We ran DFT (r2SCAN) on Cr4GeMn3S5Se3Zn2 (space group #157) and found that its total magnetic moment per atom is 1.61 μB per atom.

When InSnTe2 (space group #123) is calculated with DFT (r2SCAN), the total magnetic moment per atom is 0.00 μB per atom.

We ran DFT (r2SCAN) on In2OTh6 (space group #225) and found that its total magnetic moment per atom is 0.06 μB per atom.

We ran DFT (r2SCAN) on C9Rb (space group #191) and found that its total magnetic moment per atom is 0.00 μB per atom.

When Ga3N2Ti6 (space group #193) is calculated with DFT (r2SCAN), the total magnetic moment per atom is 0.00 μB per atom.

We ran DFT (r2SCAN) on Al3Hf5N (space group #193) and found that its total magnetic moment per atom is 0.00 μB per atom.

We ran DFT (r2SCAN) on Ba3O6Ti (space group #161) and found that its total magnetic moment per atom is 0.00 μB per atom.

We ran DFT (r2SCAN) on BeCo2ReTi2 (space group #123) and found that its total magnetic moment per atom is 0.00 μB per atom.

When Nb2O7Sn2 (space group #12) is calculated with DFT (r2SCAN), the total magnetic moment per atom is 0.00 μB per atom.

We ran DFT (r2SCAN) on B3Lu (space group #51) and found that its total magnetic moment per atom is 0.00 μB per atom.

We ran DFT (r2SCAN) on CdO4PbSr (space group #26) and found that its total magnetic moment per atom is 0.00 μB per atom.

We ran DFT (r2SCAN) on Ca3CdHf4O12 (space group #146) and found that its total magnetic moment per atom is 0.00 μB per atom.